Calculated properties

r2SCAN gives RbBS3 (P21/c) a total magnetic moment per atom of 0.00 μ_B/atom.